First-principles data

OH-terminated α-cristobalite SiO₂(101), 4.9 single SiOH/nm², reaction O-Ni(iPr-amd)* + N2H4 → O-Ni(NHNH2)* + HiPr-amd (co-reactant's ligand exchange; following O-H* + Ni(iPr-amd)2 → O-Ni(iPr-amd)* + HiPr-amd; the grafted Ni is bonded to one O and one OH of the surface; iPr-amd = N,N'-diisopropylacetamidinato), 1.63 nm² slab cell by r2SCAN+rVV10 (remark: the reference surface isn't in its lowest form; the reference surface relaxed to a lower form; the surface rearranged as it relaxed) -> Bader charge of the reacting Ni atom at the transition state 0.94 e, Bader charge of the reacting H atom at the transition state 0.52 e
CHF₃ on aminated monoclinic HfO₂(001) bearing 3.8 nm⁻² bridging NH₂ and 3.8 nm⁻² bridging OH, non-dissociative adsorption, θ = 0.95 nm⁻² by r2SCAN+rVV10 (remark: the surface is metastable, as it has a lower form) -> shortest F_ads–Hf_surf bond distance 2.84 angstrom, largest change in C-F bond length on adsorption 0.026 angstrom, largest change in C-H bond length on adsorption 0.001 angstrom